{"formula": "trigonal Pd2Tl3", "sg": "No. 164", "xc": "MACE-MPA-0 (machine-learned potential)", "remark": "without LO-TO splitting", "highest zone-center phonon frequency [cm-1]": 130}
{"formula": "orthorhombic FeNb5", "sg": "No. 65", "xc": "MACE-MPA-0 (machine-learned potential)", "remark": "without LO-TO splitting", "highest zone-center phonon frequency [cm-1]": 236}
{"formula": "tetragonal Pb5S3Te2", "sg": "No. 119", "xc": "DFT-PBEsol", "remark": "without LO-TO splitting", "highest zone-center phonon frequency [cm-1]": 151}
{"formula": "rhombohedral AlAsSeZn", "sg": "No. 160", "xc": "PBEsol+D3(BJ)", "remark": "without LO-TO splitting", "highest zone-center phonon frequency [cm-1]": 385}